First-principles data

Compound, System, Functional, Remark, "Zn 2p3/2 XPS shift due to final-state effects, measured from the substrate's own peak [eV]"
hydroxylated w-ZnO(0001) with a bridging OH coverage of 5.6 nm⁻², "surface Zn atom (bonded to 3 O, and to S of the adsorbate; 1.1 Å below the adsorbate-free surface's top heavy atom) beside reacted H2S (split into SH (on Zn) and H (on O)), coverage = 0.92/nm2", r2SCAN ΔSCF on r2SCAN+rVV10 geometries, "its lab check passed, but had no case like this; the slab has an unscreened polarization field; other products may be lower", -0.05